First-principles data

Crystal  Case  Functional  Remark  log10 of the forward rate coefficient in s⁻¹ at 200 °C  log10 of the forward rate coefficient in s⁻¹ at 300 °C  log10 of the forward rate coefficient in s⁻¹ at 400 °C  log10 of the reverse rate constant in s⁻¹ at 300 °C, per site at unit coverages
Ru(CH$_{2}$CHCH$_{2}$)(CH$_{2}$CCH$_{2}$)* → Ru(CH$_{2}$CHCH$_{2}$)* + CH$_{2}$CCH$_{2}$* on Ru(0001)  -  harmonic transition-state theory on RPBE//rev-vdW-DF2  -  13.0  13.1  13.1  8.9
cleavage of chain-like *C6 into 2 *CCC on the (321) facet of Mo  chain-C6: a chain of bare carbon atoms  harmonic transition-state theory on r2SCAN+rVV10//rev-vdW-DF2  the same calculation in rev-vdW-DF2 missed its lab check on barriers  3.1  4.9  6.2  0.9